Calculated properties

r2SCAN+rVV10 gives Mg+Ge co-substituted rocksalt GaN (cation-site fractions: 12.5% Mg, 12.5% Ge) (fully relaxed, single Ga₃₆Mg₆Ge₆N₄₈ SQS) an effective coordination number (ECN) of N of 5.9 and an average bond length of N of 2.101 angstrom.